Computed values

Ir adatom on Rh(110) by RPBE (remark: the same calculation in r2SCAN+rVV10 missed its lab check on barriers; functionals disagree on its spin) → hopping diffusion barrier in the easiest direction 0.655 eV, hopping diffusion barrier in the second easiest direction 1.547 eV, barrier for exchange with a surface atom 0.697 eV